DFT results

Task: estimate the HSE06 result for Cs2ZrO3 (space group Cmcm).
Answer: theoretical minimum direct energy gap 5.42 eV

Q: What does an optimally tuned hybrid (PBE-based) give for CsAuTe (space group Pmma)?
A: The tuned short-range Hartree–Fock exchange fraction is 35.3 % and the spread of the WF selected for tuning is 3.40 Å².

Task: estimate the r2SCAN result for LiBe2BO4 (space group I-42m).
Answer: calculated density 2.99 g/cm³, signed distance to the hull of all other phases (positive above) 35 meV per atom and cohesive energy Ec 6.08 eV atom⁻¹

Task: estimate the r²SCAN+rVV10 result for Chevrel-phase Mo3S4.
Answer: calculated density 5.20 g/cm³, signed distance to the hull of all other phases (positive above) 65 meV per atom, cohesive energy Ec 5.11 eV atom⁻¹ and total DOS at the Fermi energy 0.55 per eV per atom
Experimentally, it has a density of 5.2 g/cm³ (X-ray density from lattice parameters).